| crystal | symmetry | system | method | remark | result |
|---|---|---|---|---|---|
| BiAlO$_{3}$ | No. 160 | biaxial ε$_{∥}$ = +1.5%, (0001) plane | PBEsol | - | m$_{h}$* (harmonic average over directions) 1.392 m_0; total energy per atom referenced to zero strain 5.411 meV atom⁻¹; mean biaxial stress (tension positive) 5.221 GPa |
| CdH2O2 | P-3m1 | +4.5% uniaxial strain along [11-20], other dimensions held | rev-vdW-DF2 | - | m$_{h}$* (harmonic average over directions) 1.227 m_0; total energy per atom referenced to zero strain 5.839 meV atom⁻¹; uniaxial stress (+ tensile, − compressive) 4.493 GPa |
| BaPdF4 | I4/mcm | - | PBE | doubtful | m$_{h}$* (harmonic average over directions) 5.233 m_0 |
| ordered AlTe$_{0.25}$Se$_{0.25}$S$_{0.5}$ | No. 156 | - | r2SCAN+D3(BJ)+SOC | - | m$_{h}$* (harmonic average over directions) 0.290 m_0 |